formula, symmetry, functional, volume per atom [Å3/atom]
Ti2VO4, No. 15, r2SCANh, 11.1
Hf3GaO, No. 63, GGA-PBEsol, 15.9
CoIr3, I4/mmm, r²SCAN, 13.6
MgZn4Te5, No. 156, r²SCAN, 29.6